DFT results

Formula  System  Functional  Remark  Result
Pt(111) with a quarter monolayer of O adsorbed at fcc hollows in a (2×2) pattern  surface Pt atom (bonded to O and 9 Pt, and to C of the adsorbate; 0.8 Å below the adsorbate-free surface's top heavy atom) beside the adsorbed product of the step RuCp2 → Ru(C5H5)* + C5H5*, θ = 0.94 nm⁻²  r²SCAN ΔSCF on r²SCAN+rVV10 geometries  its lab check passed, but had no case like this; the program warned about the relaxation's electronic state; the product may have lower forms  core-level Pt 4f7/2 binding energy (from the Fermi level, calibrated to one measured line) 71.57 eV; core-level Pt 4f7/2 binding-energy shift (relative to the substrate's own line) 0.51 eV; initial-state part of the Pt 4f7/2 shift (relative to the substrate's own line) 0.29 eV; final-state (screening) part of the Pt 4f7/2 shift (relative to the substrate's own line) 0.22 eV
bare RuAl(110)  Pt atom (bonded to 4 C, and to 2 Ru and Al of the surface) of intact adsorbed Pt(MeCp)Me3, coverage 1.00 per nm²  PBEsol ΔSCF on r²SCAN+rVV10 geometries  its lab check passed, but had no case like this; partly dissociated, with a bond stretched by over 18%; its calibration, in a metal, may not carry over; at best metastable, as a reacted form is lower; less sure for a transition metal in a compound  core-level Pt 4f7/2 binding energy (from the Fermi level, calibrated to one measured line) 72.19 eV